Simulation summary

r2SCAN predicts that Ni8Co4Fe [C2/m, No. 12] has a main component V_zz of the EFG tensor at Fe of 1.33 ×10²¹ V/m² and a Fe-site field-gradient asymmetry parameter of 0.39.
r2SCAN gives AlTaHf2 [P4/mmm, No. 123] a main component V_zz of the EFG tensor at Hf of 2.66 ×10²¹ V/m², a Hf-site field-gradient asymmetry parameter of 0.00, a Hf quadrupolar coupling magnitude of 216 MHz, a highest ν_NQR(Hf) of 46.4 MHz, a main component V_zz of the EFG tensor at Ta of 20.8 ×10²¹ V/m² and a Ta-site field-gradient asymmetry parameter of 0.00.
r2SCAN predicts that SnPdCe [Pnma, No. 62] has a main component V_zz of the EFG tensor at Pd of 6.24 ×10²¹ V/m², a Pd-site field-gradient asymmetry parameter of 0.36, a Pd quadrupolar coupling magnitude of 99.5 MHz, a highest ν_NQR(Pd) of 29.2 MHz, a main component V_zz of the EFG tensor at Sn of 9.57 ×10²¹ V/m² and a Sn-site field-gradient asymmetry parameter of 0.05.
r2SCAN+U gives Ti2SnP3O12 [R-3c, No. 167] a main component V_zz of the EFG tensor at P of -0.38 ×10²¹ V/m² and a P-site field-gradient asymmetry parameter of 0.99.
r2SCAN+rVV10 gives C2H4O6P2Sn2 [P2_1/c, No. 14] a main component V_zz of the EFG tensor at Sn of -24.9 ×10²¹ V/m², a Sn-site field-gradient asymmetry parameter of 0.20, a main component V_zz of the EFG tensor at C of 0.90 ×10²¹ V/m², a C-site field-gradient asymmetry parameter of 0.40, a main component V_zz of the EFG tensor at P of -2.61 ×10²¹ V/m² and a P-site field-gradient asymmetry parameter of 0.23.
r2SCAN predicts that USc3Li4Se8 [R-3m, No. 166] has a main component V_zz of the EFG tensor at Sc of 0.44 ×10²¹ V/m², a Sc-site field-gradient asymmetry parameter of 0.97, a Sc quadrupolar coupling magnitude of 2.34 MHz and a highest ν_NQR(Sc) of 0.451 MHz.
r2SCAN+rVV10 predicts that Bi2ScKCs2 [Ibam, No. 72] has a main component V_zz of the EFG tensor at Bi of 13.4 ×10²¹ V/m², a Bi-site field-gradient asymmetry parameter of 0.33, a Bi quadrupolar coupling magnitude of 137 MHz and a highest ν_NQR(Bi) of 22.6 MHz.
r2SCAN+U predicts that CdInVF6 [C2] has a main component V_zz of the EFG tensor at Cd of 6.12 ×10²¹ V/m², a Cd-site field-gradient asymmetry parameter of 0.31, a main component V_zz of the EFG tensor at In of -1.05 ×10²¹ V/m², an In-site field-gradient asymmetry parameter of 0.20, an In quadrupolar coupling magnitude of 19.7 MHz and a highest ν_NQR(In) of 3.27 MHz.